Calculated properties

We ran mBJ on Hg at the B position (site 4 of 4) in B6P5N [Cm] (1/24 substitution) and found that its calculated widest DOS gap near the Fermi level E_F is 1.456 eV and its calculated energy of the lowest unoccupied state relative to the highest occupied state is 0.131 eV.

When a neutral O vacancy (next to 1 Hf) in Ba2HfO4 [I4/mmm] (35-atom cell) is calculated with HSE06@PBE, the calculated widest DOS gap near the Fermi level E_F is 3.978 eV and the calculated energy of the lowest unoccupied state relative to the highest occupied state is 0.940 eV.